DFT results

At the DFT (PBEsol) level, a (100) film of KGeF3 (about 14 Å thick (on the ordered crystal's own axes), with Cs for the outermost K) shows an ionization energy of 4.5 eV.

According to DFT (PBEsol), a (001) film of Ba4PbAt4 (about 11 Å thick (on the ordered crystal's own axes), with I for the outermost At) has an ionization energy of 3.2 eV.

According to hybrid DFT (HSE06), a (100)-oriented surface of CdZn2Te3 (space group Cmc2_1) (19.7 Å film) has an ionization energy of 5.8 eV.

At the DFT (LDA) level, a (100)-oriented surface of Ca3Ag2F8 (space group P2/m) (13.3 Å film) (remark: doubtful: the result may owe much to the strain of another method's geometry) shows an ionization energy of 6.0 eV.

At the DFT (PBEsol) level, a (001)-oriented surface of Ba3GeO (space group Pnma) (11.2 Å film) shows an ionization energy of 1.8 eV.

According to DFT (r2SCAN), the (100) surface of BiPO4 (space group Cmcm) (7.0 Å film) has an ionization energy of 6.4 eV.

According to HSEsol, a sheet of P2WO8 (space group P-3m1) (2 layers) has an ionization energy of 11.0 eV.

At the DFT (PBEsol) level, a (110)-oriented surface of InHBr (space group C2/m) (12.7 Å film) (remark: doubtful: the cells may differ in a second way, such as a distortion that only some of them made, so their differences needn't come from the stated change) shows an ionization energy of 5.5 eV.

At the DFT (r2SCAN) level, a (100)-oriented surface of Sr2TiO3F2 (space group P4/nmm) (3.8 Å film) shows an ionization energy of 6.4 eV.

According to vdW-DF3-opt1, a (100)-oriented surface of CuBiS2 (space group Fdd2) (3.8 Å film) has an ionization energy of 4.6 eV.

According to DFT (r2SCAN), a (100)-oriented surface of Mn2Sn3O8 (space group C2/m) (10.0 Å film) has an ionization energy of 4.7 eV.

According to HLE16, a (110)-oriented surface of Cs2Pt2NiSe4 (space group Fmmm) (5.7 Å film) has an ionization energy of 4.4 eV.